First-principles data

[anisotropic Eliashberg theory in r2SCAN] Li2RhIn (space group F-43m): superconducting transition temperature from anisotropic Eliashberg theory with the r2SCAN functional = 0.0 K
[anisotropic Eliashberg theory in r2SCAN] LiPd2H2 (space group I4/mmm): superconducting transition temperature from anisotropic Eliashberg theory with the r2SCAN functional = 7.2 K
[anisotropic Eliashberg theory in r2SCAN] La3PbO (space group Pm-3m): superconducting transition temperature from anisotropic Eliashberg theory with the r2SCAN functional = 4.2 K
[anisotropic Eliashberg theory in r2SCAN] Sr5Al5Si3H2 (space group R3m): superconducting transition temperature from anisotropic Eliashberg theory with the r2SCAN functional = 1.6 K
[anisotropic Eliashberg theory in r2SCAN] BaCu2 (space group P6/mmm): superconducting transition temperature from anisotropic Eliashberg theory with the r2SCAN functional = 0.0 K
[anisotropic Eliashberg theory in r2SCAN] Zr4Ni3CuPb4 (space group P-43m): superconducting transition temperature from anisotropic Eliashberg theory with the r2SCAN functional = 0.0 K
[anisotropic Eliashberg theory in r2SCAN] La2Pd2Pb (space group P4/mbm): superconducting transition temperature from anisotropic Eliashberg theory with the r2SCAN functional = 0.4 K
[anisotropic Eliashberg theory in r2SCAN] PtCuAl2 (space group Fm-3m): superconducting transition temperature from anisotropic Eliashberg theory with the r2SCAN functional = 0.4 K
[anisotropic Eliashberg theory in r2SCAN] Zr3Zn (space group I4/mmm): superconducting transition temperature from anisotropic Eliashberg theory with the r2SCAN functional = 0.3 K
[anisotropic Eliashberg theory in r2SCAN] Pt2ZnGa (space group P4/mmm): superconducting transition temperature from anisotropic Eliashberg theory with the r2SCAN functional = 1.4 K
[anisotropic Eliashberg theory in r2SCAN] NaPt3O4 (space group Pm-3n): superconducting transition temperature from anisotropic Eliashberg theory with the r2SCAN functional = 0.0 K
[anisotropic Eliashberg theory in r2SCAN] Sc2ZrS4 (space group Cmmm): superconducting transition temperature from anisotropic Eliashberg theory with the r2SCAN functional = 3.3 K
[anisotropic Eliashberg theory in r2SCAN] Au2InPb3 (space group P-4m2): superconducting transition temperature from anisotropic Eliashberg theory with the r2SCAN functional = 2.4 K
[anisotropic Eliashberg theory in r2SCAN] NaLuRhH6 (space group F-43m): superconducting transition temperature from anisotropic Eliashberg theory with the r2SCAN functional = 0.6 K
[anisotropic Eliashberg theory in r2SCAN] BaCd (space group Pm-3m): superconducting transition temperature from anisotropic Eliashberg theory with the r2SCAN functional = 0.3 K
[anisotropic Eliashberg theory in r2SCAN] TaGa3 (space group I4/mmm): superconducting transition temperature from anisotropic Eliashberg theory with the r2SCAN functional = 0.0 K